Formula; System; Functional; Nearest-neighbour Ag–Rh spacing (minimum) [Å]; q_Bader(Ag solute) [e]; Solute-induced expansion normal to the boundary (relative to the clean boundary) [Å]
Ag at the Σ5 (210)[001] symmetric tilt grain boundary in fcc Rh; substituting for Rh, 3.1 solute atoms per nm²; r2SCAN; 2.83; 0.08; 0.08